Computed values

Calculations on the reaction Si-H + HCl → Si-Cl + H2 of one molecule with one Si-H bond in a-SiCN:H (21 at.% H, Si$_{46}$N$_{32}$C$_{26}$H$_{28}$) (at one 1.49 Å Si–H bond selected for a low transition-state energy, attacked Si coordinated by 1 H and 3 C, leaving H by 1 Si) with r2SCAN+rVV10 (remark: this method missed its lab check on reaction energies; the glass is a bond-switching model; this glass's gap and easiest reactions may be those of defects) yield a free energy of reaction (each gas at 1 bar, with the by-product removed to the gas, 25 °C) of -0.99 eV, a free energy of reaction (each gas at 1 bar, with the by-product removed to the gas, 400 °C) of -0.91 eV and a free energy of reaction (each gas at 1 bar, with the by-product removed to the gas, 900 °C) of -0.82 eV.
Calculations on the reaction Si-Si + HCl → Si-Cl + H-Si of one molecule with one Si-Si bond in Si$_{40}$O$_{70}$ model of amorphous SiOₓ with x = 1.75 (cleaving one typical 2.34 Å bond, attacked Si center with 3 O and 1 Si ligands, leaving Si with 3 O and 1 Si, angles to the bond at the leaving atom 102°, 115° and 120°) with r2SCAN+rVV10 (remark: this method missed its lab check on reaction energies; the glass is a bond-switching model) yield a free energy of reaction (each gas at 1 bar, 25 °C) of 0.57 eV, a free energy of reaction (each gas at 1 bar, 400 °C) of 1.19 eV and a free energy of reaction (each gas at 1 bar, 900 °C) of 1.98 eV.
Calculations on the reaction Si-O + H2 → Si-H + H-O of one molecule with one Si-O bond in amorphous Si$_4$O$_5$N$_2$ network (scission of a representative 1.62 Å bond, with 3 O and 1 N around the attacked silicon and 2 Si subtending 124° at the leaving oxygen) with r2SCAN+rVV10 (remark: this method missed its lab check on reaction energies; a learned potential made the glass; the attacked bond doesn't fully break) yield a free energy of reaction (each gas at 1 bar, 25 °C) of 2.58 eV, a free energy of reaction (each gas at 1 bar, 400 °C) of 3.07 eV and a free energy of reaction (each gas at 1 bar, 900 °C) of 3.72 eV.